Computed values

Task: estimate the r2SCAN-D4//ωB97X-D3(BJ) result for the gas-phase dissociative ionization MoO2Cl2(thf) + e⁻ → MoO2Cl2 + C4H8O⁺ + 2 e⁻ (thf: tetrahydrofuran) (remark: not checked against measurements).
Answer: thermodynamic threshold energy at 0 K 9.45 eV

Q: What does CCSD(T)//ωB97X-D3(BJ) give for the reaction FeF2(CO)2(g) + e⁻ → FeF(CO)2(g) + F⁻(g) (remark: not checked against measurements; a ground state's spin is unsure; spin-contaminated)?
A: The thermodynamic threshold energy at 0 K is 1.45 eV.

Q: What does ωB97M-V//ωB97X-D3(BJ) give for the gas-phase dissociative ionization e⁻ + Cu(thd)2 → Cu(thd) + thd⁺ (rearranged) + 2 e⁻ (thd: 2,2,6,6-tetramethyl-3,5-heptanedionato) (remark: not checked against measurements)?
A: The thermodynamic threshold energy at 0 K is 9.28 eV.

Task: estimate the r2SCAN-D4//ωB97X-D3(BJ) result for the gas-phase dissociative ionization e⁻ + GaMe3(py) → GaMe2(py) + CH3⁺ + 2 e⁻ (py: pyridine) (remark: not checked against measurements).
Answer: thermodynamic threshold energy at 0 K 12.88 eV

Q: What does PBE0-D3(BJ)//ωB97X-D3(BJ) give for the gas-phase dipolar dissociation e⁻ + WOCl4(py) → WOCl4⁻ + py⁺ + e⁻ (py: pyridine) (remark: not checked against measurements)?
A: The thermodynamic threshold energy at 0 K is 6.38 eV.

Q: What does B2GP-PLYP-D3(BJ)//ωB97X-D3(BJ) give for the gas-phase dissociative ionization e⁻ + SeCl(NMe2) → SeCl + NMe2⁺ (rearranged) + 2 e⁻ (remark: not checked against measurements)?
A: The thermodynamic threshold energy at 0 K is 8.09 eV.

Q: What does r2SCAN-D4//ωB97X-D3(BJ) give for the gas-phase ion-pair formation e⁻ + Y(NH2)(OEt)2 → Y(OEt)2⁺ + NH2⁻ + e⁻ (remark: not checked against measurements)?
A: The thermodynamic threshold energy at 0 K is 8.63 eV.

Task: estimate the CCSD(T)//ωB97X-D3(BJ) result for the gas-phase dissociative ionization e⁻ + Ag(dmae) → Ag + dmae⁺ (rearranged) + 2 e⁻ (dmae: 2-dimethylaminoethoxo) (remark: not checked against measurements).
Answer: thermodynamic threshold energy at 0 K 6.95 eV